Computed values

r2SCAN on HSE06 geometries run on low quartz (silicon dioxide), complex formed by F in an interstitial position and F in an interstitial position (Fᵢ–Fᵢ), defect charge -1, electron spin 1/2, point symmetry ~C1 (remark: this charge is never the stable one; HSE06, which gave the structure, may spread the hole too far) finished: net spin on all the F atoms = 0.02 electrons, net spin on all the O atoms = 0.99 electrons, net spin on all the Si atoms = -0.01 electrons
HSE06 run on wurtzite GaN (P63mc), F on N's site, charge +1, spin 1/2, about Cs symmetry (remark: this charge is never the stable one) finished: net spin on all the F atoms = 0.14 electrons, net spin on all the Ga atoms = 0.52 electrons, net spin on all the N atoms = 0.35 electrons
HSE06 run on ordered Hf₀.₅Zr₀.₅O₂ (Pc), complex formed by H in an interstitial position and a F-on-O substitution (Hᵢ–F_O), polar orthorhombic phase, alternating Hf/Zr (001) layers, charge state -1, S = 1/2, O site coordinated by 1 Hf and 2 Zr (average distance 2.11 Å), approximately C1 symmetry (remark: this charge is never the stable one) finished: net spin on all the F atoms = 0.04 electrons, net spin on all the H atoms = 0.07 electrons, net spin on all the Hf atoms = 0.04 electrons, net spin on all the O atoms = 0.22 electrons, net spin on all the Zr atoms = 0.63 electrons
DD-PBE0 on HSE06 geometries run on baddeleyite-type hafnium dioxide, complex formed by a missing O atom and a F-on-O substitution (V_O–F_O), q = -2, S = 1/2, 4-fold and 3-fold coordinated O sites with mean Hf–O distances of 2.20 and 2.08 Å, approximate C1 symmetry finished: net spin on all the F atoms = 0.00 electrons, net spin on all the Hf atoms = 0.68 electrons, net spin on all the O atoms = 0.32 electrons